hexagonal TaTiC₂ (P6̄m2) was studied in WC, where its DOS within ~0.4 eV of E_F equals 0.319 states/eV per atom. Within rVV10, Ta2CSe2 (C2/m) is found to have a DOS within ~0.4 eV of E_F of 0.228 states/eV per atom and a max. Γ phonon freq. (computed cell) of 593.4 cm⁻¹. tetragonal Zr₂Sb (I4/mmm) was studied in optB88-vdW, where its DOS within ~0.4 eV of E_F equals 0.716 states/eV per atom. Within rev-vdW-DF2, rhombohedral WTe₃Se₈ (R3̄m) (at 4 GPa) is found to have a DOS within ~0.4 eV of E_F of 0.413 states/eV per atom. Cr3PtN (Pm-3m) was studied in revTPSS (remark: not the ground state; doubtful), where its DOS within ~0.4 eV of E_F equals 1.246 states/eV per atom. Within HSE06 hybrid DFT, WPt2Co (Cmmm) is found to have a DOS within ~0.4 eV of E_F of 0.314 states/eV per atom, a spin polarization around the Fermi energy of -4.20 % and a maximum local spin moment of 2.435 μB. orthorhombic SrMg₄InPd₂ (Immm) was studied in r2SCAN meta-GGA, where its DOS within ~0.4 eV of E_F equals 0.465 states/eV per atom and its max. Γ phonon freq. (computed cell) equals 280.9 cm⁻¹. Within TPSS, orthorhombic LaY₃C₈ (Immm) is found to have a DOS within ~0.4 eV of E_F of 0.289 states/eV per atom. AgTlSe2 (C2/m) was studied in r2SCAN+SOC, where its DOS within ~0.4 eV of E_F equals 0.494 states/eV per atom. Al5In3 (Amm2) was studied in r2SCAN meta-GGA (remark: doubtful: it relaxed to a cell whose proportions differ from the given one's by over 8%), where its DOS within ~0.4 eV of E_F equals 0.413 states/eV per atom, its max. Γ phonon freq. (computed cell) equals 331.8 cm⁻¹ and its alloy formation energy referenced to the P63/mmc phases of aluminum and indium equals 172.9 meV atom⁻¹. Within r2SCAN+rVV10, tetragonal Nb₃Mo₂Co (P4/mmm) is found to have a DOS within ~0.4 eV of E_F of 0.847 states/eV per atom. RuPd2NiGe2 (P-4m2) was studied in r2SCAN+rVV10, where its DOS within ~0.4 eV of E_F equals 0.768 states/eV per atom.